PBE0@PBE gives the neutral Te self-interstitial in ZnCdTe₂ in R3m, #160 (-3% biaxial strain in the (0001) plane (cubic {111}), 28-atom supercell) a calculated largest spacing between adjacent energy levels near the Fermi level of 2.400 eV and a calculated highest occupied to lowest unoccupied eigenvalue gap of 2.400 eV.

As measured, undoped Ag3SI (β, Pm-3m) has an optical gap of 1.11 eV (298 K, annealed, photoacoustic spectroscopy). HSE06 predicts that Cl at the S position in γ-Ag₃SI (1/7 substitution) has a calculated largest spacing between adjacent energy levels near the Fermi level of 1.278 eV and a calculated highest occupied to lowest unoccupied eigenvalue gap of 0.000 eV.

When undoped SnCa2O4 (Pbam) is measured, the band gap is 5.05 eV. HSE06 predicts that Pb at the Sn position in SnCa₂O₄ in Pbam, #55 (1/4 substitution) has a calculated largest spacing between adjacent energy levels near the Fermi level of 3.838 eV and a calculated highest occupied to lowest unoccupied eigenvalue gap of 3.838 eV.

Measurements on undoped In2Na2GeSe6 (monoclinic, Cc) find a band gap of 2.47 eV. r2SCAN+D3(BJ)-ATM gives a neutral Se-site vacancy (site 2 of 6) in In₂Na₂GeSe₆ in Cc, #9 (44-atom supercell) a calculated largest spacing between adjacent energy levels near the Fermi level of 2.002 eV and a calculated highest occupied to lowest unoccupied eigenvalue gap of 2.002 eV.

HSE06 predicts that a neutral In-site vacancy (site 3 of 6) in AlIn₆P₆Sb in R3m, #160 (42-atom supercell) has a calculated largest spacing between adjacent energy levels near the Fermi level of 0.639 eV and a calculated highest occupied to lowest unoccupied eigenvalue gap of 0.000 eV.

HSE06 predicts that Zn₃Cd₃S₂Se₄ in Cm, #8 has a calculated largest spacing between adjacent energy levels near the Fermi level of 2.027 eV and a calculated highest occupied to lowest unoccupied eigenvalue gap of 2.027 eV.

LDA gives AuYBa₂O₆ in Fm-3m, #225 a calculated largest spacing between adjacent energy levels near the Fermi level of 1.681 eV and a calculated highest occupied to lowest unoccupied eigenvalue gap of 1.681 eV.

HSE06 predicts that S substituting for N (site 8 of 8) in Sc5In3N8 in P4mm (6.25% S) has a calculated largest spacing between adjacent energy levels near the Fermi level of 0.211 eV and a calculated highest occupied to lowest unoccupied eigenvalue gap of 0.000 eV.

HSE06 predicts that Lu at the Ba position in ZnCa₂BaSe₄ in Cmcm, #63 (doped with 25% lutetium) has a calculated largest spacing between adjacent energy levels near the Fermi level of 2.193 eV and a calculated highest occupied to lowest unoccupied eigenvalue gap of 0.000 eV.

r2SCAN0 predicts that a neutral Pd vacancy in K3PdH5 in P4/mbm (36-atom cell) has a calculated largest spacing between adjacent energy levels near the Fermi level of 3.449 eV and a calculated highest occupied to lowest unoccupied eigenvalue gap of 1.135 eV.

r2SCAN50 gives Bi at the S position (site 1 of 4) in RbSbS₂ in P-1, #2 (1/16 substitution) a calculated largest spacing between adjacent energy levels near the Fermi level of 3.094 eV, a calculated highest occupied to lowest unoccupied eigenvalue gap of 3.094 eV, a total spin moment m_s of the cell of 1 μ_B and a largest local magnetic moment (spin contribution) of 0.491 μ_B.

HSE06 predicts that a neutral Cu interstitial in CdZn2STe2 in C222 (24-atom cell) has a calculated largest spacing between adjacent energy levels near the Fermi level of 0.537 eV and a calculated highest occupied to lowest unoccupied eigenvalue gap of 0.000 eV.

HISS gives a neutral Ti-site vacancy (site 3 of 3) in Ti₃HfMg₂O₁₀ in Cm, #8 (48-atom supercell) a calculated largest spacing between adjacent energy levels near the Fermi level of 3.143 eV, a calculated highest occupied to lowest unoccupied eigenvalue gap of 3.143 eV, a total spin moment m_s of the cell of 0.000 μ_B and a largest local magnetic moment (spin contribution) of 0.817 μ_B.

optPBE-vdW predicts that BaHf2O5 in C2/m has a calculated largest spacing between adjacent energy levels near the Fermi level of 3.621 eV and a calculated highest occupied to lowest unoccupied eigenvalue gap of 3.621 eV.

HSE06 gives LaAuAsH in P3m1 a calculated largest spacing between adjacent energy levels near the Fermi level of 0.859 eV and a calculated highest occupied to lowest unoccupied eigenvalue gap of 0.859 eV.

HSE06 gives N at the O position in K₂SO₃ in P-3m1, #164 (1/18 substitution) a calculated largest spacing between adjacent energy levels near the Fermi level of 3.199 eV, a calculated highest occupied to lowest unoccupied eigenvalue gap of 2.699 eV, a total spin moment m_s of the cell of 1 μ_B and a largest local magnetic moment (spin contribution) of 0.294 μ_B.